First-principles data

In experiments on Cu2GeS3 (Cc), the formation enthalpy is -226 kJ/mol (298 K, EMF). We ran hybrid DFT (HSE06) on Cu2GeS3 in Imm2 (remark: doubtful: it includes the strain energy of another functional's geometry) and found that its formation energy is -0.43 eV/atom.
When the (001) surface of La2PtPd2 in Immm (8.0 Å film) is calculated with HSE12s+SOC, the DOS near EF (about ±0.2 eV) is 0.629 states/eV per atom.
We ran DFT (r2SCAN) on InBiTe2 in R3m and found that its unit cell dimension a is 4.458 Å and its length of lattice vector c is 24.85 Å.
We ran BEEF-vdW on antimony at the phosphorus position (Sb_P) in BaIrP in P2_13 (site fraction 1/16) (remark: doubtful: it includes the strain energy of another functional's geometry) and found that its substitution energy is 0.98 eV.
We ran DFT-PBEsol on a film with its surfaces parallel to the (110) planes of CaSnO3 (roughly 12 angstroms thick, using the ordered phase's crystallographic axes) and found that its CBM depth below vacuum is 4.03 eV.
When strontium at the lanthanum position (Sr_La) in LaPtAuAl5 in Imm2 (site fraction 1/4) is calculated with DFT-PBEsol, the substitution energy is 0.52 eV.
When the Y4Ga2N (001) surface in I4/mmm (film thickness 22.3 Å) is calculated with hybrid DFT (HSE06), the work function is 2.79 eV.
When the (10-10) surface of Au3CuIn2Sn6 in P-3m1 (3.8 Å film) is calculated with DFT (r2SCAN), the DOS near EF (about ±0.2 eV) is 0.555 states/eV per atom.
When WMo2S4Te2 in Cm is calculated with PET-OMat-S+D3(BJ) (machine-learned potential), the softest optical mode frequency at q = 0 (negative if unstable) is 101.3 cm^-1.
When zinc at the copper position (Zn_Cu) (11-fold site) in BaCu8P4 in P-1 (site fraction 1/16) is calculated with hybrid DFT (HSE06), the substitution energy is -0.10 eV.
When the ordered Hf0.8Zr0.2C (110) surface in I4/m (film thickness 15.5 Å) is calculated with HISS, the DOS near EF (about ±0.2 eV) is 0.074 states/eV per atom.
When the Ta2AlO6 (100) surface in P4_2/mnm (film thickness 4.6 Å) is calculated with DFT-PBEsol, the surface energy σ is 1.29 J m-2.